Simulation summary

According to PET-MAD, on structures that it relaxed and DFT didn't, the (102) surface of DyNi4P3 in P4/mmm (remark: on (102), nearest to Ni) has a CH4 dissociation final-state energy E_FS (adjacent fragments, ML potential energies and geometries) of 0.84 eV.